Q: What does r2SCAN with HSE06 band edges + a polaron self-interaction correction give for the Ba_Al defect in CuAu-ordered Ga0.5Al0.5As (P-4m2, No. 115) (chemically ordered alloy, growth conditions giving the lowest formation energy, Δμ(Ba) = -2.64 eV, Δμ(Al) = -1.1 eV with respect to elemental Ba and Al) (remark: not converged with the cell's size; not checked against measurements)?
A: The formation energy at the VBM for charge state 0 is 3.51 eV.

Q: What does DFT-r2SCAN give for an O atom (bonded to 4 In; 3.70 Å from the defect) at an O vacancy (charge +2; the missing O was bonded to 3 In; nearest metals In at 2.3 Å, In at 2.5 Å, In at 2.8 Å, In at 3.0 Å and In at 3.1 Å) in amorphous oxide with a metal composition of In:Ga:Zn = 4:1:1 (remark: not checked against measurements; a learned potential made the glass; without the cell's charged background, about 0.2 eV higher per unit of positive charge; with the core hole its sign may differ)?
A: The initial-state O 1s core-level binding energy shift relative to the O average in the defect-free film is 0.03 eV and the initial-state O 1s core-level binding energy shift relative to the same atom in the defect-free structure is 0.16 eV.

Q: What does ωB97X-D3(BJ) give for the gas-phase protolysis MoBr4 + CH3CH(CH3)OH → Mo(CH3CH(CH3)O)Br3 + HBr?
A: The length of the new molybdenum–oxygen bond in the first reaction product is 1.82 angstrom, the Mayer bond order of the new Mo-O bond in the first product is 1.08, the Hirshfeld charge of Mo in the first product is 0.58 e, the length of the newly formed H–Br bond in the second product is 1.42 angstrom and the BO_Mayer(H–Br) of the new bond in product 2 is 0.99.

Task: estimate the DD-r2SCAN result for substitutional vanadium on the La site in hexagonal La2O3 (P-3m1, No. 164) (M_tot = 3 μ_B at q = -1, M_tot = 4 μ_B at q = -2, metastable state at q = -1) (remark: it has rearranged away from the named sites; the host also self-traps holes; such values missed their lab check).
Answer: emission FWHM at 0 K for hole capture in charge state -2 0.52 eV